Calculated properties

## WSnCs4Cl12 [P4/mmm]
PET-MAD-S 1.6 (machine-learned potential) results
volume: 30.8 Å³ per atom

## Ta3NbC4 [Cmmm]
DFT (PBE) results
volume: 11.2 Å³ per atom